DFT results

Rh3Sn (Fmmm) | r2SCAN | density of states N(E) averaged over approximately EF ± 0.4 eV 1.047 states/eV per atom | polycrystalline shear modulus in the Voigt-Reuss-Hill approximation 86.42 GPa | E_VRH 229.8 GPa | νH 0.329 | vL (polycrystal) 5.375 km s⁻¹ | shear sound speed (polycrystalline) 2.712 km s⁻¹
Fe3Al (Fm-3m) | r2SCAN+rVV10 | density of states N(E) averaged over approximately EF ± 0.4 eV 0.760 states/eV per atom | spin polarization ratio near the Fermi energy -54.88 % | largest local magnetic moment (spin contribution) 2.652 μ_B [observed: ordered moment 2.14 μB (D03, for Fe, the other Fe site, not Fe1)]